Calculated properties

Formula & Symmetry & Case & Functional & Remark & Result \\
\hline
ScCo6Ge6 & P6/mmm & (10-11) surface, 7.5 Å film & r2SCAN & - & surface energy 1.7 J/m² \\
rhombohedral Ni$_{5}$Cu$_{3}$ & R-3m & neutral vacancy on the Ni sublattice (site 2 of 3), supercell of 32 atoms, under nickel-rich conditions & r2SCAN & - & formation energy 1.3 eV \\
Zr2Sn & P4/nmm & (100) surface, 8.1 Å film & r2SCAN & - & density of states within about 0.2 eV of the Fermi level 1.216 states/eV per atom \\
LaPdGa & P-62m & - & PBEsol & - & elastic constant C33 157.4 GPa; elastic constant C44 42.40 GPa; Poisson's ratio (Hill average) 0.331; longitudinal speed of sound in a polycrystal 4.014 km/s; transverse speed of sound in a polycrystal 2.018 km/s; elastic Debye temperature 244.6 K \\
tetragonal Ba$_{2}$La$_{4}$Sb$_{3}$O$_{2}$ & I4/mmm & - & HSE06 & doubtful: it includes the strain energy of another functional's geometry & formation energy -1.9 eV per atom \\
monoclinic WMoSTeSe$_{2}$ & Cm & - & HSE06+D3 & - & volume 21 Å³ per atom \\
monoclinic Ca$_{3}$MgMo$_{4}$O$_{16}$ & C2 & - & r2SCAN & - & formation energy -2.7 eV per atom \\
Cd3ZnSTe3 & R3m & (11-20) surface, 6.6 Å film & r2SCAN & - & surface energy 0.3 J/m² \\
FeAl6Si2 & P-62m & (10-10) surface, 11.5 Å film & LDA & - & density of states within about 0.2 eV of the Fermi level 0.274 states/eV per atom \\
trigonal In$_{2}$Ga$_{2}$SeTe$_{3}$ & P3m1 & neutral Ga antisite on the In site (site 2 of 2), 32-atom simulation cell & r2SCAN50 & doubtful & computed widest gap near the Fermi level 2.197 eV; computed gap between filled and empty levels 2.197 eV \\
orthorhombic ordered AlAs$_{0.2}$Sb$_{0.8}$(100) slab & Imm2 & slab thickness = 8.6 Å & r2SCAN+rVV10 & doubtful: it includes the strain energy of another functional's geometry & surface energy 0.8 J/m² \\
tetragonal MgY$_{2}$ScC & P4/mmm & Cd-on-Sc substitution, 1-in-6 replacement & r2SCAN+rVV10 & - & substitution energy 1.0 eV \\
MgCd4S3Se2 & P1 & neutral Cd vacancy (site 3 of 4), 30-atom cell & r2SCAN0 & - & net spin moment of the cell 2 μB \\
tetragonal ZrTa$_{2}$Al$_{4}$ & I4/mmm & neutral Al antisite on the Zr site, 28-atom simulation cell & r2SCAN & - & density of states within about 0.4 eV of the Fermi level 0.397 states/eV per atom \\
KCuTe & - & slab cut parallel to the (11-20) plane, about 11 Å thick, orientation given in the ordered crystal's axes, with sodium in place of the outermost potassium & PBEsol & - & ionization energy 4.4 eV \\
cubic Sc$_{2}$Ir & Fd-3m & Hf-on-Sc substitution (6-fold site), 1-in-16 replacement & r2SCAN & - & lattice constant a 12.29 Å; mean distance from the doped site to its 6 nearest neighbours 2.698 Å; change in volume per atom 0.355 % \\
tetragonal nickel(II) aluminate & I4$_{1}$/amd & Be-on-Ni substitution, 1-in-4 replacement & BEEF-vdW & - & density of states within about 0.4 eV of the Fermi level 0.320 states/eV per atom; spin polarisation near the Fermi level -99.99 %; net spin moment of the cell 6 μB; largest spin moment on one atom 1.602 μB \\
VNi & P4/nmm & (001) surface, 10.8 Å film & r2SCAN+rVV10 & - & magnetic moment 0.5 μB per atom \\
BiAsS3 & Pnma & (001) surface, 13.0 Å film & r2SCAN & - & ionization energy 5.7 eV \\
ZrNbAlC & P-3m1 & Ge substituting for Al, 1 in 8 & LDA & - & density of states within about 0.4 eV of the Fermi level 0.385 states/eV per atom \\
monoclinic La$_{6}$RhP$_{2}$S$_{3}$ & C2/m & neutral vacancy on the S sublattice (site 2 of 2), 36-atom supercell, referenced to the pure elements & SevenNet-l3i5 (machine-learned potential) & - & formation energy 4.3 eV \\
Fe2NiP & I-4 & (110) surface, 12.5 Å film & r2SCAN & - & work function 4.6 eV \\
W3Al8 & - & (100) film, about 13 Å thick ({320} on the underlying tetragonal axes) & HSE06 & - & work function 4.1 eV \\
TiCoSn & P63/mmc & - & PBEsol & - & density of states within about 0.4 eV of the Fermi level 0.884 states/eV per atom \\
monoclinic ordered Sn$_{0.25}$Si$_{0.25}$Ge$_{0.5}$ & Cm & neutral Sn antisite on the Si site (site 2 of 4), 32-atom simulation cell & r2SCAN0 & - & computed widest gap near the Fermi level 1.342 eV; computed gap between filled and empty levels 1.342 eV \\
tetragonal MgGa$_{2}$SiAs$_{4}$(100) slab & I-42m & slab thickness = 8.7 Å & HSE12 & - & computed band gap 0.0 eV \\
Ag2CuTaTe4 & P-42m & Cd substituting for Cu, 1 in 4 & MACE-MPA-0 (machine-learned potential) & - & substitution energy 0.0 eV \\
orthorhombic HgZn$_{2}$S$_{3}$ & Pmm2 & - & r2SCAN & - & formation energy -0.7 eV per atom \\
Au4Zn & R-3m & (10-11) surface, 10.0 Å film & HSE06 & doubtful: it includes the strain energy of another functional's geometry & surface energy 0.9 J/m² \\
cubic FrSrF$_{3}$ & Pm-3m & neutral vacancy on the F sublattice, 35-atom supercell, referenced to the pure elements & r2SCAN & - & formation energy 6.5 eV \\
monoclinic Ta$_{2}$MoWSi$_{2}$C$_{6}$ & Cm & - & r2SCAN & - & transverse speed of sound in a polycrystal 3.273 km/s; elastic Debye temperature 471.7 K \\
tetragonal MgSc$_{2}$Al$_{9}$ & P4/mmm & W-on-Sc substitution, 1-in-8 replacement & SevenNet-0 (machine-learned potential) & - & substitution energy 0.9 eV \\